Computed values

According to DFT-r2SCAN, Ag3Ga [Pmmn] has a nearest neighbours (Ag–Ag) of 2.85 Å and a nearest neighbours (Ag–Ga) of 2.85 Å.
At the r²SCAN+rVV10 level, FeMo2NbSe8 [Pmm2] shows an energy of formation of -0.67 eV per atom.
According to DFT-r2SCAN, MnNi3Pt12 [P4/mmm] has a net moment of 0.00 μB per atom.
At the DFT-r2SCAN level, BLaPt2 [P6222] shows an interband ε2 (3 eV) of 12 and an interband ε2 (5 eV) of 9.4.
At the DFT-r2SCAN level, Al2Ni5 [Cccm] shows a plasma frequency of 2.81 eV, a rms Fermi velocity of 2.74 ×10⁵ m/s, a resistivity times mean free path of 19.1 ×10⁻¹⁶ Ω m², a lowest plasma frequency of 2.53 eV, a highest plasma frequency of 3.18 eV and a resistivity times mean free path along best axis of 16.7 ×10⁻¹⁶ Ω m².
According to DFT-r2SCAN, Al6AuCuLa2 [P4mm] has a unscreened plasma energy of free electrons of 4.11 eV, a least unscreened plasma energy over polarisations of 3.69 eV, a lowest plasmon of 13.42 eV, a plasmonic quality −ε1/ε2 at 633 nm of 0.14, a sunlight absorbed by an opaque piece of 40 % and a daylight through a 10 nm film of 20 %.
At the DFT-r2SCAN level, P2PuZn2 [P-3m1] shows a net moment of 1.19 μB per atom.
At the DFT-r2SCAN level, CuLaMgP2 [P3m1] shows a shear modulus of 46.3 GPa, a Young's modulus of 117 GPa, a Poisson ratio of 0.26, a density of 4.65 g/cm³, a hydrostatic bulk modulus of 80.2 GPa and a universal anisotropy index of 0.11.
According to r²SCAN+rVV10, Ba3MgSe8Y3 [R-3m] has a resistivity times mean free path along worst axis of 50.1 ×10⁻¹⁶ Ω m².
At the DFT-r2SCAN level, Ti2Pd2Sn [R-3m] shows a bulk modulus of 146 GPa.
At the r²SCAN+rVV10 level, PdTeY2 [Cmcm] shows a wavelength (dip in reflectance) of 410 nm and a reflectance (dip in reflectance) of 30 %.
At the DFT-r2SCAN level, CoLiN2Sr2 [P42/mnm] shows a site moments (Co) of 1.58 μB and a site moments (N) of 0.14 μB.
According to r²SCAN+rVV10, BiC3N3H6S6 [P-1] has a computed least direct gap with spin-orbit coupling of 2.27 eV.
According to DFT-r2SCAN, Au2In5Ti4 [P2/m] has a computed band gap with spin-orbit coupling of 0.00 eV.
At the DFT-r2SCAN level, GeLa2 [P-62m] shows a log moment slope with log volume of 0.66 and a hydrostatic bulk modulus of 48.0 GPa.
According to DFT-r2SCAN, GdHS [P63/mmc] has an electron mass (in the ab plane) of 0.51 m_e and an electron mass (along c) of 0.68 m_e.
At the DFT-r2SCAN level, Y12Co6Zn [Im-3] shows a mean Bader charge (Y) of 1.21 e, a mean Bader charge (Co) of -1.82 e and a mean Bader charge (Zn) of -2.21 e.
At the r²SCAN+rVV10 level, C6H2Br2N2O [P212121] shows an electron density of states mass of 5.5 m_e, an effective density of conduction states at 300 K of 3.3e+20 per cm³, a distance to the next conduction band of 0.00 eV, a hole mass of 13 m_e, a hole density of states mass of 11 m_e and an effective density of valence states at 300 K of 9.4e+20 per cm³.
According to DFT-r2SCAN, PtTe2Ti6 [P-62m] has an elastic constant (C11) of 218 GPa, an elastic constant (C12) of 110 GPa, an elastic constant (C13) of 87.5 GPa, an elastic constant (C33) of 195 GPa and an elastic constant (C44) of 63.0 GPa.
According to r²SCAN+rVV10, Br6K3NaTl2 [C2/m] has an electron mass (at 2° from a) of 0.45 m_e, an electron mass (along b) of 0.46 m_e and an electron mass (at 2° from the normal to the ab plane) of 1.3 m_e.
At the r²SCAN + SOC level, F5LaZn [C2/c] shows a valence spin splitting of 0.00 meV, a valence spin splitting coefficient α of 0.00 eV Å, a conduction spin splitting of 0.00 meV and a conduction spin splitting coefficient α of 0.00 eV Å.
According to DFT-HSE06, double perovskite YNMO has a computed least direct gap of 3.37 eV.
According to r²SCAN+rVV10, CsAgPaTe3 [P21/m] has a mean electron mass of 28.00 electron masses.
According to DFT-r2SCAN, Cu2SnZr [P63/mmc] has a volume of 16.8 Å³ per atom.